First-principles data

O vacancy near the interface of an amorphous HfO2 layer on a WS2 monolayer, z = 1.6 Å into a-HfO2 (z = 0 at interface 2), bonding neighbors: 3 Hf by HSE06+D3(BJ) (remark: one site in one model; the defect moves or rebonds away from this site) -> total spin magnetic moment (q = +2) 0.00 μ_B, closest Hf–Hf distance across the vacancy at charge +2 3.10 angstrom
α-alumina, Re substitutional on Al, charge +2, spin 1, about C1 symmetry, nucleus: O with 1 Re at 1.88 Å and 3 Al at 1.89 to 2.12 Å, 1.88 Å from the atom with the most spin by DD-PBE0 on HSE06 geometries -> isotropic ¹⁷O HFCC -0.92 MHz, anisotropic ¹⁷O hyperfine coupling constant b (A∥ = a + 2b) -6.12 MHz, ¹⁷O nuclear quadrupole coupling e²Qq/h -2.42 MHz, Voronoi atomic spin population ρ 0.077 electrons
OH-terminated α-cristobalite SiO2(101) with 4.9 OH nm⁻² as single silanols, reaction O-H* + SiCl4 + NH3 → O-SiCl3* + NH3·HCl (first ligand exchange), simulation box cross-sectional area: 1.63 nm2 by HSE06-D3(BJ)//r2SCAN+rVV10 with a CCSD(T) cluster correction (remark: not checked against measurements) -> joint adsorption energy of both molecules before reaction, negative if bound -1.15 eV, reaction energy ΔE from non-interacting reactants to adsorbed products, desorption not included -2.15 eV
HfO2 (Pca21), Zr on Hf's site next to interstitial O, charge +1, spin 1/2, about C1 symmetry, nucleus: Zr with 8 O at 2.05 to 2.30 Å, part of the defect, 2.2 Å from the atom with the most spin by PBEsol on HSE06 geometries (remark: this charge is never the stable one; the electron may be partly the host's own) -> ⁹¹Zr quadrupole coupling constant CQ 36.2 MHz, Voronoi atomic spin population ρ -0.006 electrons
reaction consuming 5 TiF4(g) and 32 SiHCl3(g) and releasing 9 SiCl4(g), 20 SiCl3F(g) and 16 H2(g) per Ti5Si3(s) formed by CCSD(T) with measured sublimation enthalpies and rev-vdW-DF2's formation energy of the solid -> ΔHr at 298 K -7.29 eV
hydroxyl-terminated wurtzite ZnO(0001) with bridging OH at a surface density of 5.6 nm⁻², surface O atom (bonded to Mo of the adsorbate; 0.6 Å above the adsorbate-free surface's top heavy atom) beside intact adsorbed MoF6, adsorption density 0.92 nm⁻² by r2SCAN on r2SCAN+rVV10 geometries (remark: the slab has an unscreened polarization field; partly dissociated, with a bond stretched by over 18%; a bond of the surface opens) -> O Bader charge (ground state) -0.86 e
interstitial Co in amorphous MgAl2O4, energetically preferred site of each cell, arithmetic mean over cells by r2SCAN+rVV10 on r2SCAN geometries (remark: not checked against measurements; a learned potential made the glass) -> (+/2+) double donor level above the valence band 2.04 eV, (0/+) donor level above the valence band 3.45 eV, (-/0) acceptor level above the valence band 3.61 eV
TS-1 of the aqueous oxidation of the Ge–Si bond of GeH2F–SiH3 (cluster representing SiGe) by H2O2, 3 further explicit waters, etchant at 1 mol/L, multistep oxidation; at this point: Si-O forms and H transfer by ωB97M-V/SMD//B3LYP-D4 -> Wiberg bond index (WBI) for the Ge-Si bond to the departing group 0.77, IAO atomic charge at the Ge centre 0.54 e, IAO partial charge of the leaving silicon atom 0.64 e
indium phosphide, O substitutional on P complexed with a Sn substitutional on In, charge 0, C3v symmetry, local vibrational mode: the highest of 2, 2-fold degenerate by PBEsol at r2SCAN's lattice -> harmonic frequency calculated in the 64-atom host supercell with one k-point 398 1/cm
hydroxylated hexagonal La2O3(0001), with 10.0 OH per nm², reaction O-H* + O-La(C5H5)2* → (O)2La(C5H5)* + CpH (later ligand exchange; following O-H* + LaCp3 → O-La(C5H5)2* + CpH; the grafted La is bonded to one O and two OH of the surface), 1.20 nm² cell by r2SCAN+rVV10 -> d_La-O (new bond, final state) 2.30 angstrom
decomposition of adsorbed (CH3)3CNH2 to adsorbed (CH3)3CNH and adsorbed H on aluminum-terminated Al3Ta(110) with 17.2 preadsorbed aluminum atoms per square nanometer, slab area 1.4 × 10⁻¹⁴ cm² per cell by r2SCAN+rVV10//rev-vdW-DF2 (remark: not checked against measurements) -> reaction energy E_rxn, non-interacting separate adsorbates -0.61 eV
SiH3(NMe2) adsorbed on hydroxylated monoclinic ZrO2(001), with 7.5 bridging OH per nm², coverage 0.93 per nm², reacted: SiC2H10N (with H from the surface, on O and Zr) by RPBE-D3//r2SCAN+rVV10 (remark: not checked against measurements; other products may be lower) -> adsorption energy with surface reaction, referenced to the gas-phase molecule (exothermic negative) -1.06 eV
polar orthorhombic Hf0.5Zr0.5O2 (space group 29) with cation-site Ba at 6.25% and compensating O vacancies on 3.12% of the O sublattice, (111) film, biaxial strain ε = 0%, one Hf15Zr15Ba2O62 quasirandom cell, lowest-lying unconstrained +P to −P path found, 32 f.u. by r2SCAN+rVV10 -> transition-state cell volume normalized per cation site 34.00 Å³, calculated bandgap (at the transition state) 4.3 eV
TaI5* → TaI4* + I* over Si-terminated TaSi2(10-12) in the presence of 6.5 CH3 per nm², slab area 1.53 × 10⁻¹⁴ cm² per cell by optB88-vdW//rev-vdW-DF2 (remark: the same calculation in rev-vdW-DF2 missed its lab check on clean surfaces' barriers; the surface itself rearranges; an adsorbed state may be short-lived) -> activation energy from the adsorbed reactant 0.29 eV
H-covered AlN(0001) surface, reaction InCH3(g) + H* → InH(CH3)* (insertion in a surface bond) at a surface Al atom, 3/4 ML H, 1.00 nm² supercell by r2SCAN+rVV10 (remark: other bonds change too) -> zero-point energy correction to the reaction energy from the separated reactants to the product 0.07 eV
Mn at the coincidence interface of Rh(111) with Ti(0001), substituting on the most open Rh site, one solute atom per 1.00 nm², matched at 16:13 surface cells, rotated by 13.9°, Ti strained by 1.6% and 1.6% by r²SCAN (remark: not checked against measurements; an idealized interface, with no sites tried inside the Ti) -> energy of the segregated solute minus that of the solute on a substitutional site in bulk Rh 0.79 eV